Simulation summary

m-hafnia, defect pair of W replacing Hf and Mg replacing Hf, charge -2, spin 1, about C1 symmetry, nucleus: Hf with 7 O at 2.04 to 2.24 Å, 3.42 Å from the atom with the most spin by HSE06 hybrid DFT (remark: hardly checked against measurements for such a metal; the isotropic part lacks core polarization) → ¹⁷⁷Hf Fermi contact hyperfine interaction 5.22 MHz, dipolar ¹⁷⁷Hf hyperfine coupling constant T (A∥ = a_iso + 2T) 0.17 MHz